Computed values

- Ni2 Rh1 Zn1 in I4/mmm, No. 139: r2SCAN+SOC orbital moments (spins along c, Rh) 0.020 μB, orbital moments (spins along a, Rh) 0.042 μB
- Fe1 Ge2 Ir1 La1 in I4̄m2, No. 119: r2SCAN+SOC orbital moments (spins along c, Fe) 0.055 μB, orbital moments (spins along c, Ir) 0.024 μB, orbital moments (spins along [110], Fe) 0.129 μB, orbital moments (spins along [110], Ir) 0.048 μB